Compound; Space group; Method; Remark; Result
Hf3SnSe5Te3; P3m1; MN15-L; -; theoretical bandgap energy 0.0 eV
Ag3Cd; Pm-3m; PBEsol+SOC; -; "mean density of states in a window of roughly ±0.2 eV centred on E_F 0.267 states/eV per atom; avg. Fermi velocity v_F 12.67 10⁵ m/s"
Pd2SiGeS8; #2; SCAN+rVV10; -; "harmonic average of the effective mass of holes over crystal directions 0.929 m0; mixing energy relative to PdSiS4 and PdGeS4 in the C2/m structure 1.895 meV atom⁻¹"
SrYB2O6; #148; HISS; -; volume 13 Å³/atom
NbIrAgAl; #216; HSE06 hybrid DFT; without LO-TO splitting; highest Γ-point phonon frequency 258 cm-1
BaZnAgGe2; #119; DFT-LDA; doubtful: it includes the strain energy of another functional's geometry; formation energy per atom -0.4 eV/atom
CaPdTe; #216; r²SCAN-L; -; harmonic average of the effective mass of holes over crystal directions 0.129 m0
CdAlBiSe; R3m; M06-2X; -; theoretical min. direct gap 2.197 eV